{"compound": "amorphous In-Ga-Zn oxide (In:Ga:Zn = 1:1:4)", "system": "Zn atom (neighbours O at 1.92, 2.00 and 2.12 Å; H at 1.63 Å; nearest metal Ga at 2.93 Å; 1.64 Å from the defect) at an O vacancy holding one H (charge -1; as H on metal; the missing O was bonded to 1 In, 1 Ga and 2 Zn; nearest metals Zn at 1.6 Å, In at 1.6 Å, Zn at 2.1 Å, Zn at 2.4 Å and Ga at 2.9 Å)", "method": "LAK ΔSCF on r2SCAN geometries", "remark": "not checked against measurements; a learned potential made the glass; it may ionize in a larger cell; metals trap two of the electrons, and in HSE06 such forms are almost never as stable as charge +1; without the cell's charged background, about 0.2 eV higher per unit of positive charge", "Zn 2p BE shift vs. mean Zn BE of the defect-free film [eV]": 0.62}
{"compound": "amorphous InGaZnO_x (In/Ga/Zn molar ratio 5/1/6)", "system": "Zn atom (neighbours O at 1.95, 1.99, 2.01 and 2.06 Å; H at 1.86 Å; nearest metal Zn at 2.85 Å; 1.86 Å from the defect) at interstitial H (charge -1; as H on metal; nearest metals Zn at 1.9 Å, In at 2.0 Å, In at 2.2 Å, Zn at 3.2 Å and Ga at 3.3 Å)", "method": "r2SCAN ΔSCF", "remark": "not checked against measurements; a learned potential made the glass; usually not the lowest form at this charge; without the cell's charged background, about 0.2 eV higher per unit of positive charge", "Zn 2p BE shift vs. mean Zn BE of the defect-free film [eV]": -0.16}
{"compound": "monoclinic InGaZnO4", "space_group": "P2/m, #10", "system": "Sb-on-Ga substitution, Ga and Zn ordered in rows, charge +2, atom: Zn with 5 O at 1.93 to 2.46 Å, 3.3 Å from the defect", "method": "HSE06 ΔSCF on r2SCAN geometries", "remark": "such values missed their lab check, which had only other elements", "Zn 2p core-level shift relative to the perfect crystal [eV]": 1.04}
{"compound": "amorphous InGaZnO_x (In/Ga/Zn molar ratio 2/2/1)", "system": "Zn atom (neighbours O at 1.99, 2.03, 2.05, 2.09 and 2.44 Å; nearest metal Zn at 2.97 Å), quenched structure 6, no defects", "method": "r2SCAN ΔSCF", "remark": "not checked against measurements; a learned potential made the glass", "Zn 2p BE shift vs. mean Zn BE of the defect-free film [eV]": 0.11}
{"compound": "amorphous Ga-Zn oxide (Ga:Zn = 1:2)", "system": "Zn atom (with a share of the trapped electrons; neighbours O at 1.94, 2.03 and 2.07 Å; nearest metal Zn at 2.59 Å; 4.35 Å from the defect) at interstitial H (charge -1; as a hydroxyl; nearest metals Zn at 2.3 Å, Zn at 2.4 Å, Ga at 2.6 Å, Ga at 2.6 Å and Ga at 2.9 Å)", "method": "HSE06 ΔSCF on r2SCAN geometries", "remark": "not checked against measurements; a learned potential made the glass; metals trap two of the electrons, and in HSE06 such forms are almost never as stable as charge +1; without the cell's charged background, about 0.2 eV higher per unit of positive charge", "Zn 2p BE shift vs. mean Zn BE of the defect-free film [eV]": -0.07}
{"compound": "wurtzite ZnO", "system": "Au-on-Zn substitution, charge -1, atom: Zn with 4 O at 1.90 to 2.02 Å, 3.9 Å from the defect", "method": "r2SCAN ΔSCF", "remark": "such values missed their lab check, which had only other elements", "Zn 2p core-level shift relative to the perfect crystal [eV]": -0.62, "initial-state Zn 2p binding-energy shift with respect to the pristine crystal [eV]": -0.59, "ΔE_B(Zn 2p) due to final-state effects (vs. the pristine host) [eV]": -0.03}
{"compound": "amorphous In-Zn oxide (In:Zn = 1:3)", "system": "Zn atom (with a share of the trapped electrons; neighbours O at 1.95 and 1.96 Å; nearest metal In at 2.72 Å; 1.53 Å from the defect) at an O vacancy holding one H (charge -1; as H on metal; the missing O was bonded to 1 In and 3 Zn; nearest metals Zn at 1.5 Å, Zn at 2.0 Å, Zn at 2.1 Å, In at 2.1 Å and In at 3.5 Å)", "method": "HSE06 ΔSCF on r2SCAN geometries", "remark": "not checked against measurements; a learned potential made the glass; it may ionize in a larger cell; metals trap two of the electrons, and in HSE06 such forms are almost never as stable as charge +1; without the cell's charged background, about 0.2 eV higher per unit of positive charge", "Zn 2p BE shift vs. mean Zn BE of the defect-free film [eV]": 0.23}
{"compound": "amorphous InGaZnO_x (In/Ga/Zn molar ratio 1/1/2)", "system": "Zn atom (neighbours O at 1.94, 1.98 and 2.12 Å; H at 1.66 Å; nearest metal Zn at 2.89 Å; 1.66 Å from the defect) at an O vacancy holding one H (charge +1; as H on metal; the missing O was bonded to 1 Ga and 2 Zn; nearest metals Zn at 1.7 Å, Zn at 1.8 Å, Ga at 2.6 Å, Zn at 3.1 Å and Ga at 3.2 Å)", "method": "LAK ΔSCF on r2SCAN geometries", "remark": "not checked against measurements; a learned potential made the glass; without the cell's charged background, about 0.2 eV higher per unit of positive charge", "Zn 2p BE shift vs. mean Zn BE of the defect-free film [eV]": 0.17}
{"compound": "amorphous InGaZnO_x (In/Ga/Zn molar ratio 1/3/6)", "system": "Zn atom (neighbours O at 2.01, 2.08 and 2.11 Å; H at 1.70 Å; nearest metal Ga at 2.97 Å; 1.7 Å from the defect) at interstitial H (charge -1; as H on metal; nearest metals Zn at 1.7 Å, Zn at 1.7 Å, Zn at 2.9 Å, Ga at 3.0 Å and Zn at 3.3 Å)", "method": "LAK ΔSCF on r2SCAN geometries", "remark": "not checked against measurements; a learned potential made the glass; usually not the lowest form at this charge; includes a lasting rearrangement of the glass; without the cell's charged background, about 0.2 eV higher per unit of positive charge", "Zn 2p BE shift vs. mean Zn BE of the defect-free film [eV]": 0.68}
{"compound": "amorphous Ga-Zn oxide (Ga:Zn = 1:5)", "system": "Zn atom (with a share of the trapped electrons; neighbours O at 1.89, 2.00 and 2.20 Å; nearest metal Ga at 2.35 Å; 4.73 Å from the defect) at interstitial H (charge -1; as a hydroxyl; nearest metals Zn at 2.4 Å, Zn at 2.4 Å, Zn at 2.4 Å, Ga at 2.9 Å and Zn at 2.9 Å)", "method": "r2SCAN ΔSCF", "remark": "not checked against measurements; a learned potential made the glass; metals trap two of the electrons, and in HSE06 such forms are almost never as stable as charge +1; without the cell's charged background, about 0.2 eV higher per unit of positive charge", "Zn 2p BE shift vs. mean Zn BE of the defect-free film [eV]": -0.42}
{"compound": "amorphous InGaZnO_x (In/Ga/Zn molar ratio 3/1/2)", "system": "Zn atom (neighbours O at 1.91, 1.93, 1.98 and 1.99 Å; nearest metal In at 3.00 Å), quenched structure 2, no defects", "method": "LAK ΔSCF on r2SCAN geometries", "remark": "not checked against measurements; a learned potential made the glass", "Zn 2p BE shift vs. mean Zn BE of the defect-free film [eV]": -0.09}
{"compound": "rutile SnO2", "system": "Zn-on-Sn substitution complexed with a F-on-O substitution, charge -1, atom: Zn with 5 O at 1.99 to 2.11 Å and 1 F at 2.37 Å, part of the defect", "method": "HSE06 ΔSCF on r2SCAN geometries", "remark": "such values missed their lab check, which had only other elements", "Zn 2p XPS chemical shift vs. Zn on the Sn site (q = -2) [eV]": 0.72}